Calculated properties

Q: What does r²SCAN+rVV10 give for K2TlAgBr5 [Cmc21]?
A: The abs(m_spin) on Tl (SOC) is 0.20 μB.

Task: estimate the DFT (r2SCAN) result for Ba8IrPtAu2 [P2/m].
Answer: d_NN(Ba–Ir) 3.04 Å, d_NN(Ba–Pt) 3.12 Å and d_NN(Ba–Au) 3.26 Å